Computed values

crystal, system, functional, shortest La–O(carboxyl) bond length [angstrom], longest bonded La–O(carboxy) distance [angstrom], distance from La to the nearest coordinated water oxygen [angstrom], longest La–O(H2O) bond [angstrom]
uncharged aqueous species [La(C6H5O7)(H2O)6], "tricapped trigonal prismatic, singlet, ligand bound by 3 carboxyl O, protonated at alcohol O; ligand, in any protonation state: citrate", B3LYP-D4/C-PCM with no outer waters, 2.515, 2.570, 2.654, 2.744